Calculated properties

| Compound | Functional | Valence offset (film less substrate) [eV] | Conduction offset (film less substrate) [eV] |
|---|---|---|---|
| LaAlO<sub>3</sub>(100) (Pm-3m)/SnO(001) (P4/nmm) interface | r²SCAN+rVV10 with HSE06 band edges | -3.23 | 1.40 |
| ScNiBi(110) (F-43m)/In<sub>4</sub>Te<sub>3</sub>(010) (Pnnm) interface | r²SCAN+rVV10 with HSE06 band edges | 0.19 | -0.08 |
| SrTiO<sub>3</sub>(100) (Pm-3m)/NaN<sub>3</sub>(01-12) (R-3m) interface | r²SCAN+rVV10 with HSE06 band edges | 0.04 | -1.86 |
| InSe(0001) (R3m)/InGaSb<sub>2</sub>(100) (P-4m2) [zincblende (110)] interface | r²SCAN+rVV10 with HSE06 band edges | -1.18 | -0.17 |